Computed values

| Compound | Symmetry | System | Theory | Remark | Result |
|---|---|---|---|---|---|
| amorphous In-Ga-Zn oxide (In:Ga:Zn = 3:1:1) | - | O atom (bonded to 3 In and 1 Ga; 3.20 Å from the defect) at an O vacancy holding two H (charge 0; as two H on metals; the missing O was bonded to 1 In and 2 Ga; nearest metals Ga at 2.0 Å, Ga at 2.2 Å, In at 2.7 Å, In at 3.4 Å and In at 3.6 Å) | LAK on r2SCAN geometries | such values missed their lab check; a learned potential made the glass | ¹⁷O NMR quadrupolar coupling parameter C_Q 3.62 MHz |
| gaseous Ti(tBu)(OMe)3 | - | name: (tert-butyl)trimethoxotitanium | ωB97M-V without VV10//ωB97X-D3(BJ) | not checked against measurements | mean static electronic polarisability 21.6 Å³ |
| Ga$_{2}$O$_{3}$ (amorphous) | - | O atom (bonded to 4 Ga; 3.01 Å from the defect) at interstitial H (charge +1; as a hydroxyl; nearest metals Ga at 2.5 Å, Ga at 2.5 Å, Ga at 2.6 Å, Ga at 2.8 Å and Ga at 2.8 Å) | HSE06 on r2SCAN geometries | such values missed their lab check; a learned potential made the glass; the sign means little, as η is near 1 | ¹⁷O NMR quadrupolar coupling parameter C_Q -2.35 MHz |
| α-quartz SiO$_{2}$ | P3$_{2}$21, no. 154 | ($\mathrm{Sn_{Si}}$–$\mathrm{B_{Si}}$) defect complex, in its lowest form at each charge | HSE | not checked against measurements | trap level E$_{t}$ − E$_{v}$ (-1/0) 1.96 eV; ∂(ε(0/-1) − E$_{VBM}$)/∂P -5 meV/GPa; d(E$_{C}$ − E$_{T}$)/dp, 0/-1 level 110 meV/GPa |
| gas-phase dissociative electron attachment e⁻ + SeCl(OtBu) → Se(OtBu) + Cl⁻ | - | - | ωB97M-V//ωB97X-D3(BJ) | not checked against measurements | minimum energy thermochemically required for the reaction at 0 K -0.96 eV |
| 4H-SiC | - | $\mathrm{Y_{Si}}$, on the quasi-cubic site of Si, net spin 0 μB at charge +1 and 1 μB at charge 0 | HISS | the spin is unsure; may be a broken-symmetry spin state | ΔQ in the one-dimensional configuration coordinate diagram (+1/0) 1.57 amu^½ Å; maximum displacement of any atom between the q = +1 and q = 0 geometries 0.15 Å |
| baddeleyite-type HfO$_{2}$ | - | ($\mathrm{Zr_{Hf}}$–$\mathrm{Al_{Hf}}$) defect complex, charge 0, spin 1/2, about C1 symmetry, nucleus: Hf with 7 O at 2.02 to 2.29 Å, 2.29 Å from the atom with the most spin | PBEsol on HSE06 geometries | a lower, rearranged state exists | net spin within the atom's Voronoi cell -0.009 electrons |
| CaF$_{2}$ | Fm$\bar{3}$m, no. 225 | $\mathrm{Y_{Ca}}$, net spin 1 μB at charge 0 and 0 μB at charge -1, in a metastable form at charge 0 | HSE06 + one-dimensional multiphonon theory | one charge is never the lowest (negative U); such values missed their lab check badly, and real capture can be far faster | direct NMP electron capture cross section, 300 K, charge state 0 5.1e-14 cm²; direct NMP electron capture cross section, 150 K, charge state 0 6.9e-14 cm²; direct NMP electron capture cross section, 450 K, charge state 0 4.2e-14 cm²; electron capture coefficient C$_{n}$ at 300 K by direct multiphonon capture, initial charge state 0 8e-07 cm³/s; thermal activation energy of σ$_{n}$ near 300 K, electron capture at q = 0 -0.01 eV |
| bare monoclinic ZrO2(-111) | - | surface Zr atom (bonded to 6 O, and to O of the adsorbate; 1.3 Å below the adsorbate-free surface's top heavy atom) beside intact adsorbed EtCOOH, coverage 0.75 per nm² | r2SCAN on r2SCAN+rVV10 geometries | at best metastable, as a reacted form is lower; a bond of the surface opens | Zr Bader charge (ground state) 2.65 e; Bader charge of Zr with the core hole (hole charge included) 2.71 e |
| (0001)-oriented α-Al$_{2}$O$_{3}$ with its surface hydroxylated to 15.3 bridging OH per nm² | - | surface O atom (bonded to 2 Al, and to Ga of the adsorbate; accepting an H bond from O; 0.1 Å above the adsorbate-free surface's top heavy atom) beside the adsorbed product of the step O-H* + Ga2Cl6 → O-Ga2Cl5* + HCl, coverage 0.73 per nm² | r2SCAN on r2SCAN+rVV10 geometries | the product may have lower forms | O Bader charge (ground state) -1.47 e; Bader charge of O with the core hole (hole charge included) -0.86 e |
| reaction Ni(CH2CHCH2)(Cp)* → Ni(CH2CHCH2)* + (Cp)* on Al/Ni-terminated NiAl(110) precovered with 5.3 CH3 per nm² | - | 0.94 nm² cell | harmonic transition-state theory on r2SCAN+rVV10//rev-vdW-DF2 | the same calculation in rev-vdW-DF2 missed its lab check on clean surfaces' barriers; the saddle has no imaginary mode on a rigid slab; a lower path may have been missed; DFT didn't follow the whole path; may be too fast, as any rise to the separated fragments isn't counted | log10(k$_{1}$/s⁻¹), forward step, T = 200 °C -0.1; log10(k$_{1}$/s⁻¹), forward step, T = 300 °C 2.1; log10(k$_{1}$/s⁻¹), forward step, T = 400 °C 3.6; log10 of the reactive sticking coefficient at 300 °C, neglecting site blocking by the layer -8.9 |
| bare Pt(111) surface | - | surface Pt atom (bonded to H and 9 Pt; level with the adsorbate-free surface's top heavy atom; one of 2 alike) beside reacted SiHMe3 (split into C3H9Si (on Pt) and H (on Pt)), coverage 0.94 per nm² | RPBE ΔSCF on r2SCAN+rVV10 geometries | its lab check passed, but had no case like this; other products may be lower | E$_{B}$(Pt 4f7/2) (E$_{F}$ = 0, calibrated to one experimental line) 70.86 eV; Pt 4f7/2 chemical shift referenced to the substrate's own Pt 4f7/2 line -0.20 eV |